| compound | case | functional | remark | result |
|---|---|---|---|---|
| polar dissociation of an isolated OsO2F2 molecule to OsO2F⁺ and F⁻ by electron impact | - | ωB97M-V//ωB97X-D3(BJ) | not checked against measurements | Eth (thermochemical, 0 K) 10.34 eV |
| product complex of the gas-phase protolysis MoCp(CO)2(NO) + HCl → MoCl(CO)2(NO) + CpH | S = 0 | ωB97X-D3(BJ) | - | H–C separation for the bond created by the reaction 1.10 Å; Mayer bond order of the H–C bond formed in the reaction 0.92 |
| intralayer interstitial Zr in free-standing monolayer ZrSe2 (1T phase) | - | HSE06 | the same atoms are lower as another defect; such sites, shapes and spins missed their lab check | total magnetic moment (spin only) in charge state +2 0.0 μ_B |
| clean Cu(111) surface | reaction HfCp(NMe2)3 → Hf(C5H5)(NMe2)2* + NMe2* (HfCp(NMe2)3 = (cyclopentadienyl)tris(dimethylamido)hafnium) at a full inhibitor layer of 1-octanethiol (bound by OctSH → C8H17S* + ½ H2; 6.1 per nm²), lateral cell area 1.48 nm², under 10 Pa of gas | transition-state theory on r2SCAN+rVV10 | not checked against measurements; a surface atom is drawn up, over an unknown barrier; from a constrained structure, not a true saddle; its electronic state is in doubt; with estimated vibrations | kB T² d ln k/dT for the reaction from the adsorbed state at 250 °C 4.69 eV; log10 of the frequency factor for reaction of the adsorbed molecule in s⁻¹ at 250 °C 9.8; log10 of the forward rate constant from the adsorbed state (s⁻¹) at 250 °C -35.4; log10 of the fraction of impinging molecules that react at 250 °C -51.0 |
| Br in place of one Al atom 2.1 Å below the Al/Co-terminated CoAl(110) surface | - | rev-vdW-DF2 | this method missed its lab check on pure metals | E_sub (Br from HBr(g) − ½H2(g), Al to Al(s)) 4.52 eV; segregation energy relative to the equivalent site 4.1 Å below the surface (negative if this site is favored) -0.81 eV |
| aqueous-phase ring-opening Si–O cleavage by HF at the SiF2-O linkage of SiF2O(SiH2O) (a cluster model of strained SiO2) | 1 M etchant, 3 more waters treated explicitly, associative channel, distinct from the lowest-lying path found | DLPNO-CCSD(T)/CBS//B3LYP-D4 plus ωB97M-V/SMD solvation | this method missed its lab check; rough, as a constrained structure stands in for a saddle | Gibbs free energy barrier at 25 °C (largest rise from the reactants or any preceding minimum) 38.5 kJ/mol |
| tetragonal germania | point defect Si_i, best-case growth conditions for incorporation, μ_Si = -3.61 eV with the elemental standard state as zero | r2SCAN with HSE06 band edges | a lower state may be missing; not checked against measurements | E_f(q = +2, EF = E_VBM) 0.35 eV |
| amorphous In-Ga mixed oxide with a molar In-to-Ga ratio of 1:1 | O atom (neighbours Ga at 1.84 Å (which has 4 O), Ga at 2.01 Å (5 O), In at 2.08 Å (6 O); 2.77 Å from the defect) at an O vacancy (charge +2; the missing O was bonded to 2 In and 1 Ga; nearest metals In at 2.1 Å, In at 2.4 Å, Ga at 2.6 Å, Ga at 3.6 Å and In at 3.7 Å), smeared by 1 eV, energy axis anchored to the peak position measured for ZnO | LAK with a full core hole on r2SCAN geometries | not checked against measurements; a learned potential made the glass; includes a lasting rearrangement of the glass | absolute height of the 1st of 3 peaks in the oxygen K-edge absorption spectrum 0.98 Mb; oxygen K-edge photoabsorption cross section at peak 2 of 3 0.88 Mb; oxygen K-edge X-ray absorption cross section at peak 3 of 3 0.44 Mb |